Simulation summary

crystal  system  method  remark  result
bond scission in CH2CCH* to give CH2C* and CH* on NiSi(010) with a mixed Ni–Si termination (axis convention b < a < c)  -  harmonic transition-state theory on r²SCAN+rVV10//rev-vdW-DF2  the same calculation in rev-vdW-DF2 missed its lab check on barriers  decadic logarithm of the forward rate coefficient in s⁻¹ at 200 °C -6.2; decadic logarithm of the forward rate coefficient in s⁻¹ at 300 °C -2.8; decadic logarithm of the forward rate coefficient in s⁻¹ at 400 °C -0.3; log₁₀(k_−1/s⁻¹), reverse step, per site with θ = 1 for each reacting adsorbate, T = 300 °C -3.6
bare (110) face of molybdenum  full inhibitor layer of 2,2,6,6-tetramethyl-3,5-heptanedione (enol) (bound by Hthd → C11H19O2* + ½ H2), surface cell area 1.54 nm², 1.3 molecules nm⁻²  optB88-vdW//r²SCAN+rVV10  r2SCAN+rVV10 missed its lab check on layers' densities and losses  mean per-molecule reaction energy (ΔE) -3.53 eV; reaction energy of re-inserting the least stable molecule into the layer -3.58 eV
gallium phosphide (GaP)  Cr_i  DFT-HSE06  a lower state may be missing; a charge may not be stable; this method missed its lab check  max. stable charge state q 2 e
amorphous phase of In-Ga-Zn-O with 2:1:1 cation stoichiometry  O atom (bonded to 1 Ga and 2 Zn; 3.06 Å from the defect) at interstitial H (charge -1; as H on metal; nearest metals Zn at 1.7 Å, Zn at 1.7 Å, In at 2.5 Å, Ga at 3.0 Å and Zn at 3.2 Å)  HSE06 on r²SCAN geometries  such values missed their lab check; a learned potential made the glass; usually not the lowest form at this charge  ¹⁷O QCC (C_Q) 4.26 MHz